Calculated properties

Task: estimate the r²SCAN result for a neutral titanium vacancy defect (Vac_{Ti}) in titanium zinc nitride Ti3Zn3N (Fd-3m) (in the titanium-rich limit).
Answer: ΔEf without atomic relaxation 3.44 eV and change in total magnetic moment 5.4 μB